{"formula": "tetragonal Ta3Mo3N4", "sg": "No. 99", "case": "+1% axial strain in the [110] direction", "xc": "r²SCAN", "mean density of states in a window of roughly ±0.2 eV centred on E_F [states/eV per atom]": 0.315, "strain energy [meV per atom]": 2.189, "uniaxial stress (+ tensile, − compressive) [GPa]": 5.941}
{"formula": "hexagonal ordered In0.5Ga0.5N", "sg": "No. 187", "xc": "r²SCAN", "volume per atom [Å³ per atom]": 13}
{"formula": "rhombohedral LaTaP2Br2", "sg": "No. 166", "xc": "GGA-PBE", "formation energy per atom [eV/atom]": -0.5}
{"formula": "rhombohedral ordered Hf0.2Zr0.8O2", "sg": "No. 166", "xc": "MACE-MPA-0 (machine-learned potential)", "lowest q = 0 optical phonon frequency ν_opt (minus sign if imaginary) [cm⁻¹]": 71.25}
{"formula": "CoO", "sg": "I-4m2", "xc": "GGA-PBEsol", "net spin moment [μB per atom]": 0.0}
{"formula": "ScTaO4", "sg": "P21/c", "xc": "HSE06", "calculated smallest valence-to-conduction band gap at the same k-point [eV]": 4.131}
{"formula": "rocksalt HgTe", "xc": "GGA-PBE", "calculated band gap [eV]": 0.0, "experiment": "HgTe (phase not stated): band gap 0.0 eV (zero-gap material)"}
{"formula": "tetragonal SrSi2Ge", "sg": "No. 123", "case": "at a pressure of 0.5 GPa", "xc": "r²SCAN", "remark": "doubtful", "mean density of states in a window of roughly ±0.2 eV centred on E_F [states/eV per atom]": 0.260, "mean carrier speed at the Fermi energy [10⁵ m/s]": 6.610}